First-principles data

- cubic LiUIr₂ (Fm3̄m): DFT (PBE) net magnetization 0.28 μB/atom
- cubic TlMnCl₃: r²SCAN+U+rVV10 net magnetization 0.00 μB/atom
- tetragonal Cs₂RhH₅ (P4/mmm): DFT (r2SCAN) net magnetization 0.00 μB/atom
- CaCO3 (R32): hybrid DFT (HSE06) net magnetization 0.00 μB/atom
- monoclinic AgSe₃S₆ (C2): DFT (PBE) net magnetization 0.00 μB/atom
- KCdSbTe2S (Cmc21): DFT (r2SCAN) net magnetization 0.00 μB/atom
- TiMn3Fe3P4 (P-6m2): DFT (r2SCAN) net magnetization 1.21 μB/atom
- hexagonal HfAl₂ (P6/mmm): DFT (r2SCAN) net magnetization 0.00 μB/atom
- YBO2Se (Cmc21): DFT (PBE) net magnetization 0.00 μB/atom
- rhombohedral RbKNa₄As₂ (R3̄m): DFT (r2SCAN) net magnetization 0.00 μB/atom
- cubic Ni₂₁Be₂B₆ (Fm3̄m): DFT (r2SCAN) (remark: the magnetic order is undecided) net magnetization 0.08 μB/atom
- tetragonal Ca₂Co₄GaP₃ (P4mm): DFT (r2SCAN) net magnetization 0.14 μB/atom
- triclinic Ca₃LaMn₃O₉ (P1): r²SCAN+U net magnetization 0.00 μB/atom
- rhombohedral Ca₃Gd₂Nb₅N₁₀ (R3̄m): DFT (r2SCAN) (remark: the magnetic order is undecided) net magnetization 0.67 μB/atom
- monoclinic LaLu₂Pt₂ (P2₁/m): DFT (PBEsol) net magnetization 0.00 μB/atom
- orthorhombic KNi₂VSe₄ (Pma2): DFT (r2SCAN) net magnetization 0.00 μB/atom
- SmRh3 (R-3m): DFT (PBE) (remark: 4f moments left out) net magnetization 0.00 μB/atom
- orthorhombic NiRh₂ (Immm): DFT (PBE) net magnetization 0.00 μB/atom
- hexagonal Li₄OsIr (P6₃/mmc): DFT (r2SCAN) net magnetization 0.00 μB/atom
- orthorhombic ZrI₂Br (Amm2): hybrid DFT (HSE06) net magnetization 0.00 μB/atom
- matlockite-type SrBrF: rev-vdW-DF2 net magnetization 0.00 μB/atom
- rhombohedral Y₂Be₇S (R32): DFT (r2SCAN) net magnetization 0.00 μB/atom
- LiNiZn2 (Fm-3m): DFT (r2SCAN) net magnetization 0.00 μB/atom
- tetragonal Li₅Mg₂Cd₃P₅ (I4̄m2): DFT (r2SCAN) net magnetization 0.00 μB/atom
- trigonal Bi₂HgTe₃ (P3̄m1): r²SCAN+rVV10 net magnetization 0.00 μB/atom
- trigonal Si₇C₄N₄ (P3m1): DFT (r2SCAN) net magnetization 0.00 μB/atom
- tetragonal MnCN₂ (I4̄2d): DFT (r2SCAN) net magnetization 0.00 μB/atom
- monoclinic Cu₂SeS₃ (Pm): r²SCAN+rVV10 net magnetization 0.00 μB/atom
- hexagonal K₃Zr₂Cl₉ (P6₃/m): HSEsol net magnetization 0.00 μB/atom
- YZnPb (P63/mmc): DFT (r2SCAN) net magnetization 0.00 μB/atom
- CsInBr4 (I-4): r²SCAN+rVV10 net magnetization 0.00 μB/atom
- orthorhombic LaPt₄Cd (Cmmm): DFT (r2SCAN) net magnetization 0.00 μB/atom